| crystal | symmetry | system | method | remark | result |
|---|---|---|---|---|---|
| trigonal Ti5Ni7 (10-10) surface | P-3m1 | 4.1 Å thick layer | DFT (r2SCAN) | - | E_surf 2.34 J/m^2 |
| tetragonal Hf2NbPd9 | P4/mmm | - | TM | - | density of electronic states g(E) within roughly 0.4 eV on either side of the Fermi level 0.758 states/eV per atom |
| cubic Fe | Fm-3m | - | hybrid DFT (HSE06) | doubtful | density of electronic states g(E) within roughly 0.4 eV on either side of the Fermi level 0.925 states/eV per atom |
| ScIn2N3 | Immm | (010) surface, 4.6 Å film | HSEsol | - | E_vac − E_CBM 3.16 eV |
| triclinic ordered Sn0.375Ge0.625Se0.125Te0.875 | P1 | point defect Ga_{Ge} (site 5 of 5), sublattice concentration 1/10 | DFT (r2SCAN) | - | theoretical widest DOS gap near the Fermi level E_F 0.329 eV; theoretical HOMO-LUMO energy gap ΔE_HL 0.000 eV |
| tetragonal Pt5Ni3 | P4/mmm | point defect Zn_{Ni} (site 1 of 2), 16.7% Zn doping | MN15-L | - | density of electronic states g(E) within roughly 0.4 eV on either side of the Fermi level 0.944 states/eV per atom; spin polarization near E_F -60.56 %; maximum site-projected spin moment 1.097 μB |
| cubic TaTi3Ru4 | Im-3m | - | hybrid DFT (HSE06) | - | density of electronic states g(E) within roughly 0.4 eV on either side of the Fermi level 0.308 states/eV per atom |
| Fe2CoGa | P4/mmm | - | DFT-PBEsol | - | density of electronic states g(E) within roughly 0.4 eV on either side of the Fermi level 0.819 states/eV per atom; spin polarization near E_F -58.04 %; maximum site-projected spin moment 2.456 μB |
| Pd2In3 | P-3m1 | Ag substituting for Pd, 1 in 12 | hybrid DFT (HSE06) | - | density of electronic states g(E) within roughly 0.4 eV on either side of the Fermi level 0.224 states/eV per atom |
| fluorite-type AuAl2 | - | point defect Na_{Al}, sublattice concentration 1/32 | DFT-PBEsol | doubtful | density of electronic states g(E) within roughly 0.4 eV on either side of the Fermi level 0.347 states/eV per atom |
| tetragonal Li6S2Se (101) surface | I4/mmm | 15.8 Å thick layer | DFT (LDA) | - | VBM depth below vacuum 5.24 eV |
| Si4PN3 | C2/m | - | MS-B86bl | - | photon energy at which the absorption coefficient reaches 10 μm⁻¹ 2.030 eV; optical reflectivity at a wavelength of 589 nm 27.98 %; refractive index at 589 nm 3.132; imaginary refractive index (589 nm) 0.566; refractive index at 193 nm 2.501; imaginary refractive index (193 nm) 1.369 |